r2SCAN+rVV10 predicts that a 3-atom Nb cluster on Cu(111) (lowest flat-lying form) has a minimum Nb–Nb distance within the cluster of 2.46 Å, a nearest-neighbor distance to a surface Cu atom of 2.61 Å, a Σq_Bader over the cluster atoms of 1.19 e, a cluster net spin magnetic moment from Hirshfeld analysis of 0.3 Bohr magnetons and a binding energy of the cluster to the surface, relative to the free cluster in the same frozen geometry (positive if bound) of 7.97 eV.
ωB97M-V//ωB97X-D3(BJ) gives the gas-phase dissociation n-C6H14 → CH3CH2CH2CH2CH2 + CH3 (parent molecule: hexane) (remark: not checked against measurements) a bond dissociation energy at 0 K of 3.80 eV.
CCSD(T)//ωB97X-D3(BJ) gives the gas-phase dissociative electron attachment e⁻ + SiH2Et → SiH2 + C2H5⁻ (remark: not checked against measurements) a thermochemical threshold at 0 K of 2.79 eV.
DFT (r2SCAN) predicts that a Ga atom (bonded to 4 O at 1.83 to 1.91 Å) in amorphous In-Ga-Zn-O (In:Ga:Zn = 1:3:2) (pristine, quenched model 4) (remark: such values missed their lab check; a learned potential made the glass) has a gallium-71 quadrupolar coupling C_Q of -9.2 MHz and a quadrupole asymmetry parameter η of 0.82.
LAK on r2SCAN geometries predicts that an O atom (bonded to 1 Ga and 2 Zn; 2.95 Å from the defect) at an O vacancy holding one H (charge -1; as H on metal; the missing O was bonded to 2 In, 1 Ga and 1 Zn; nearest metals In at 2.1 Å, Zn at 2.1 Å, Ga at 2.1 Å, In at 2.2 Å and Zn at 3.3 Å) in amorphous In-Ga-Zn-O (In:Ga:Zn = 2:1:3) (remark: such values missed their lab check; a learned potential made the glass; metals trap two of the electrons, and in HSE06 such forms are almost never as stable as charge +1; includes a lasting rearrangement of the glass) has a ¹⁷O quadrupole coupling constant (C_Q) of 2.19 MHz.
DFT (r2SCAN) predicts that silicon-terminated (10-10) surface of C40 VSi2, flat and clean (cut with its top layer 0.64 Å above the next (Si) layer, termination variant 1, primitive surface cell) (remark: not checked against measurements) has an electron interband reflection coefficient of 0.17.
scalar-relativistic r2SCAN gives the nickel–rubidium neutral-atom pair in isolation (lowest electronic state found, unrestricted calculation) an expectation value of the total spin-squared operator S² at r = 2 Å of 0.76, an expectation value of the total spin-squared operator S² at r = 2.2 Å of 0.76 and an expectation value of the total spin-squared operator S² at r = 2.4 Å of 0.77.
rev-vdW-DF2 with HSE06 band edges gives a zinc-on-germanium substitution (Zn_Ge) in cristobalite-like germanium(IV) selenide in I-42d (atoms exchanged with reservoirs of the pure elements) (remark: not checked against measurements) a formation energy (E_F = E_g/2) of 0.54 eV and a lowest-formation-energy charge state at midgap of -2 e.
HISS predicts that an O vacancy near the interface of amorphous Al2O3 on amorphous In3GaZn2O8 (1.1 Å into the amorphous In3GaZn2O8 from interface 1, at a site bonded to 1 Ga + 1 In + 1 Zn) (remark: one site in one model; includes a wider rearrangement of the stack; not converged with the cell's size; a lower structure may be missing; the same calculation in HSE06 missed its lab check) has an effective correlation energy U_eff at charge state +1 of -0.55 eV.
PBE0-D3(BJ)/SMD//B3LYP-D4 predicts that Si-N bond scission by aqueous HF in Si(NH2)2F-NHSiH3 (a model cluster for Si3N4) (explicit solvation by 3 further H2O, 1 mol dm⁻³ etchant, by an associative mechanism) (remark: this method missed its lab check) has a relative Gibbs energy of the pre-reactive complex (25 °C, separated reactants as zero) of 13.4 kJ mol⁻¹, a relative Gibbs energy of TS1 (Si-F formation, 25 °C, separated reactants taken as zero) of 26.7 kJ mol⁻¹, a Gibbs free energy of the first intermediate (adduct) relative to the separated reactants at 25 °C of -46.6 kJ mol⁻¹, a relative free energy of TS2 at 25 °C (Si-O bond formation, separated reactants taken as zero) of 13.3 kJ mol⁻¹, a second-intermediate free energy referenced to the free reactants (adduct, 25 °C) of 8.9 kJ mol⁻¹ and a Gibbs energy ΔG of transition state 3 (involving 3 hydrogen transfers) at 25 °C referenced to the reactants at infinite separation of 5.8 kJ mol⁻¹.
scalar-relativistic ωB97M-V predicts that the calcium–palladium neutral-atom pair in isolation (lowest state found, impact parameter b = 0, vs. E_cm) (remark: not checked against measurements) has a turning-point distance for a collision energy of 1000 eV of 0.587 Å and a turning-point distance for a collision energy of 3000 eV of 0.4005 Å.
r2SCAN+rVV10 gives nickel cluster containing 5 atoms on alpha-cristobalite SiO2(101), single silanol density 4.9 per nm² (energetically preferred 3D or upright adsorption geometry) a minimum Ni–Ni distance within the cluster of 2.22 Å, a nearest-neighbor distance to a surface O atom of 2.01 Å, a Σq_Bader over the cluster atoms of 0.10 e, a cluster net spin magnetic moment from Hirshfeld analysis of 4.0 Bohr magnetons and a binding energy of the cluster to the surface, relative to the free cluster in the same frozen geometry (positive if bound) of 2.35 eV.
hybrid DFT (HSE06) predicts that a phosphorus-on-silicon substitution (P_Si) in disilicon dinitride oxide in Cmc21 (charge -2, spin 1/2, about C1 symmetry, nucleus: N with 2 Si at 1.72 Å and 1 P at 1.76 Å, 1.76 Å from the atom with the most spin) (remark: this charge is never the stable one) has a smallest-magnitude principal value of the ¹⁴N hyperfine tensor of -0.98 MHz, a principal component of A(¹⁴N) with the second-largest magnitude of -1.80 MHz, a largest-magnitude principal value of the ¹⁴N hyperfine tensor of 6.62 MHz and a core-polarization correction to the ¹⁴N Fermi-contact hyperfine coupling of -2.39 MHz.
DFT (r2SCAN) gives a Zn atom (bonded to 4 O; 3.43 Å from the defect) at interstitial H (charge -1; as H on metal; nearest metals Zn at 1.7 Å, In at 1.9 Å, Zn at 2.7 Å, Ga at 2.9 Å and Zn at 3.4 Å) in amorphous In-Ga-Zn oxide (In:Ga:Zn = 1:1:2) (remark: not checked against measurements; a learned potential made the glass; usually not the lowest form at this charge; includes a lasting rearrangement of the glass; without the cell's charged background, about 0.2 eV higher per unit of positive charge; with the core hole its sign may differ) a Zn 1s BE shift (initial state only) vs. mean Zn BE of the defect-free film of -0.28 eV and a Zn 1s BE shift (initial state only, same atom, defective minus pristine) of 0.02 eV.
DFT (r2SCAN) gives an In atom (bonded to 5 O; 2.67 Å from the defect) at interstitial H (charge -1; as a hydroxyl; nearest metals In at 2.6 Å, In at 2.7 Å, In at 2.7 Å, Zn at 2.8 Å and Ga at 2.9 Å) in amorphous In-Ga-Zn-O (In:Ga:Zn = 5:1:6) (remark: such values missed their lab check, which had only other elements; a learned potential made the glass; metals trap two of the electrons, and in HSE06 such forms are almost never as stable as charge +1; includes a lasting rearrangement of the glass) a ¹¹⁵In NQCC (C_Q) of -190 MHz and a quadrupole asymmetry parameter η of 0.64.
optB88-vdW//rev-vdW-DF2 gives the elementary step MoF2* → MoF* + F* on F-covered Mo(110) with 3.6 preadsorbed F atoms per nm² (simulation cell of 1.12 nm² in the surface plane) (remark: this method puts whole depositions too far uphill) a ΔE of reaction with adsorbates at infinite separation of 0.24 eV.
PBEsol ΔSCF on r2SCAN geometries gives Si on Ga's site next to interstitial H in wurtzite GaN in P63mc (charge 0, atom: N with 1 Si at 1.93 Å and 3 Ga at 2.00 Å, 1.9 Å from the defect) (remark: such values missed their lab check) a N 1s binding energy shift with respect to the pristine bulk of 0.17 eV.
transition-state theory on HSE06-D3(BJ)//r2SCAN+rVV10 gives the reaction N-H* + Ru(EtCp)2 → N-Ru(EtCp)* + EtCpH (Ru(EtCp)2 = bis(ethylcyclopentadienyl)ruthenium) at a full inhibitor layer of benzoic acid (bound by PhCOOH + NH2* → C7H5O2* + NH3; 4.3 per nm²), less one molecule per cell, on a-Si3N4 with an areal density of 4.3 per nm² for NH2 and 4.3 per nm² for NH (1.16 nm² surface unit cell, gas-phase pressure of 10 Pa) (remark: not checked against measurements; from a constrained structure, not a true saddle; its edge-sharing tetrahedra may be unusually reactive; one patch of a glass that a learned potential made; the slab has a lower form; with estimated vibrations) an Arrhenius activation energy referenced to the adsorbed state at 250 °C of 5.59 eV, a log10(k/s⁻¹) from the adsorbed state at 250 °C of -40.9 and a log10 of the reaction probability per impingement at T = 250 °C of -52.2.
HSE06-D3(BJ)//r2SCAN+rVV10 gives the reaction O-H* + benzaldehyde → O-(benzaldehyde·H)* on amorphous HfO2 with 6.7 OH/nm² (lateral cell area: 1.19 nm²) (remark: r2SCAN+rVV10 missed its lab check on barriers; one patch of a glass that a learned potential made) an E_TS − E_IS, with the adsorbed state as initial state (IS) of 1.20 eV and an E_TS − E(separated reactants) of -0.27 eV.
HSE06 ΔSCF on r2SCAN geometries gives interstitial carbon (C_i) in diamond-cubic germanium in Fd-3m (at the measured lattice, charge 0, atom: Ge with 4 Ge at 2.47 to 2.56 Å, 3.9 Å from the defect) (remark: such values missed their lab check; the ground state's spin is unsure; one k-point can split like atoms by about 0.3 eV) a Ge 2p binding energy shift with respect to the pristine bulk of 0.04 eV.
PBE0-D3(BJ)/SMD//B3LYP-D4 gives the attack of H3PO4 on Si(OH)3-OSn(OH)3 (a cluster representing tin silicate) that breaks the Si–O bond in water (explicit solvation by 3 further H2O, 1 mol dm⁻³ etchant, by an associative mechanism) (remark: this method missed its lab check; the change with temperature is unreliable; the metal has fewer neighbors than in many solids, so may react far more easily than its film; the metal may hold too few waters; forms with a further bridge, which can be much lower, were left out) a log10(k_Eyring/s⁻¹) per bond at 80 °C with 1 mol/L etchant of 4.6 and a log10(k_Eyring/s⁻¹) per bond at 160 °C with 1 mol/L etchant of 6.1.
transition-state theory on PBE0-D3(BJ) gives the gas-phase reaction AlH3 + H2O → AlH2(OH) + H2 (remark: not checked against measurements; the reactants first form a complex; the barrier from the reactants' complex may be much higher) a log10 of the pseudo-first-order rate coefficient (s⁻¹) at 200 °C under 100 Pa of the co-reactant of 6.8, a log10 of the pseudo-first-order rate coefficient (s⁻¹) at 300 °C under 100 Pa of the co-reactant of 6.2 and a log10 of the pseudo-first-order rate coefficient (s⁻¹) at 400 °C under 100 Pa of the co-reactant of 5.8.
rev-vdW-DF2 gives the band of the antisymmetric deformation of CH3 bonded to Si (6 modes per cell) at the reacting site after the step O-H* + SiMe3(NMe2) → O-SiMe3* + HNMe2 on OH-terminated 4H-SiC(0001) (one OH per surface Si atom) (lateral cell size 1.0 nm²) (remark: an idealized termination; the product may have lower forms) an intensity-weighted mean harmonic frequency of 1419 1/cm.
PBE0-D3(BJ)//ωB97X-D3(BJ) predicts that the gas-phase ion-pair formation e⁻ + MgH(NMe2) → Mg(NMe2)⁺ + H⁻ + e⁻ (remark: not checked against measurements; a ground state's spin is unsure) has a thermochemical threshold at 0 K of 8.96 eV.
DFT (r2SCAN) gives an O atom (bonded to 3 Ga; 3.63 Å from the defect) at interstitial H (charge +1; as a hydroxyl; nearest metals Ga at 2.3 Å, Zn at 2.5 Å, Ga at 2.5 Å, Ga at 2.5 Å and Zn at 2.8 Å) in amorphous In-Ga-Zn-O (In:Ga:Zn = 1:4:1) (remark: not checked against measurements; a learned potential made the glass; without the cell's charged background, about 0.2 eV higher per unit of positive charge; with the core hole its sign may differ) an O 1s BE shift (initial state only) vs. mean O BE of the defect-free film of 0.16 eV and an O 1s BE shift (initial state only, same atom, defective minus pristine) of 0.20 eV.
DFT (r2SCAN) gives O interstitial at the asymmetric 22° (10 -9 -1 7)/(5 -11 6 7) grain boundary in hcp Ru (rank 26 among 136 sites, lowest MLIP energy first, solute density 0.84 nm⁻²) (remark: not checked against measurements; the solute changed the boundary's structure) a segregation energy vs. lowest-energy bulk site in Ru (E_seg < 0: bound) of -2.01 eV.
PBEsol ΔSCF on r2SCAN+rVV10 geometries gives an O atom (bonded to C; one of 2 alike) of intact adsorbed Mo(CO)6 on clean cubic TaN(100) in a distorted geometry (θ = 0.65 nm⁻²) (remark: not checked against measurements; the thin slab distorts; the surface is metastable, as it has a lower form; the slab is probably too thin, so it may be 0.4 eV off; a charge-transfer final state, so the main line may lie higher) a core-level shift (CLS) of O 1s, after addition of the surface's pre-adsorption work function, with respect to O bound to C in the free hexacarbonylmolybdenum(0) molecule of -3.41 eV.
B3LYP-D4/C-PCM predicts that the first intermediate in the aqueous cleavage of the Si-N bond of Si(NHSiH3)2(NH2)-NHSiH3 (a cluster model of silicon nitride) by H3PO4 (3 further explicit waters, etchant at 1 mol/L, associative path; at this point: adduct) has an interatomic distance r(Si-N) for the bond to the departing group of 1.782 Å, an internuclear separation R(Si–O) of the new bond of 1.830 Å and an angle θ between the newly formed bond and the bond to the leaving group (LG) of 94 deg.
DFT (r2SCAN) gives an In atom (bonded to 6 O; 3.21 Å from the defect) at interstitial H (charge +1; as a hydroxyl; nearest metals In at 2.4 Å, In at 2.6 Å, Zn at 2.8 Å, Zn at 2.8 Å and Ga at 2.8 Å) in InGaZnO4 (amorphous, quench rate = 270 K/ps) (remark: not checked against measurements; a learned potential made the glass; without the cell's charged background, about 0.2 eV higher per unit of positive charge; with the core hole its sign may differ) an In 1s BE shift (initial state only) vs. mean In BE of the defect-free film of 0.11 eV and an In 1s BE shift (initial state only, same atom, defective minus pristine) of 0.18 eV.
PBEsol on rescaled r2SCAN geometries (VASP) predicts that Y on Al's site at the intrinsic stacking fault on (111) in AlP in F-43m (charge 0) (remark: not checked against measurements) has an E_seg at the site nearest the fault plane, negative for binding of -0.137 eV.
PBE0-D3(BJ)/SMD//B3LYP-D4 predicts that Ti-N bond breaking at the oxidized surface of titanium nitride (modeled by the cluster Ti(OH)3-NHTi(OH)3) by an aqueous F⁻ etchant (3 extra explicit H2O, [etchant] = 1 M, incoming ligand coordinates to the metal first) (remark: this method missed its lab check; includes the metal's uptake of water; the metal may hold too few waters; forms with a further bridge, which can be much lower, were left out) has a relative Gibbs energy of the pre-reactive complex (25 °C, separated reactants as zero) of -10.9 kJ mol⁻¹, a relative Gibbs energy of TS1 (Ti-F formation, 25 °C, separated reactants taken as zero) of 1.9 kJ mol⁻¹, a relative free energy of the pre-cleavage intermediate carrying a new non-aqua ligand on the metal (25 °C, sum of isolated reactants set to zero) of -37.6 kJ mol⁻¹, a Gibbs energy of the Ti–N cleavage transition state (TS2) at 25 °C measured from the reactants at infinite separation of -16.1 kJ mol⁻¹ and a free energy of the product complex with respect to the isolated reactants at 25 °C of -77.7 kJ mol⁻¹.
transition-state theory on PBE0-D3(BJ) predicts that the gas-phase reaction V(OiPr)4 + H2O → V(OH)(OiPr)3 + iPrOH (remark: not checked against measurements; the saddle lies below the separated products; the barrier from the reactants' complex may be much higher) has a log10 of the pseudo-first-order rate coefficient (s⁻¹) at 200 °C under 100 Pa of the co-reactant of -0.4, a log10 of the pseudo-first-order rate coefficient (s⁻¹) at 300 °C under 100 Pa of the co-reactant of 0.0 and a log10 of the pseudo-first-order rate coefficient (s⁻¹) at 400 °C under 100 Pa of the co-reactant of 0.3.